YGa6AlN8 in P-42m, neutral Al-on-Ga antisite (site 2 of 3), 32-atom cell, from the pure elements; r2SCAN meta-GGA; E_form -1.87 eV